DFT results

[HSE06 (partly with r²SCAN force constants) + T-matrix and Boltzmann transport] AlN, Al vacancy, q = -3, n_def = 1 × 10²⁰ cm⁻³, no scattering by free carriers (remark: the same calculation in r2SCAN missed its lab check on dopants that give free carriers; the defect's scattering is probably a little low; a lower structure may have been missed; this charge state may not be the stable one): average phonon-defect scattering rate at 2 THz = 1.6 ns⁻¹, average phonon-defect scattering rate at 3 THz = 12 ns⁻¹, average phonon-defect scattering rate at 4 THz = 54 ns⁻¹, average phonon-defect scattering rate at 6 THz = 150 ns⁻¹, average phonon-defect scattering rate at 8 THz = 170 ns⁻¹, average phonon-defect scattering rate at 12 THz = 140 ns⁻¹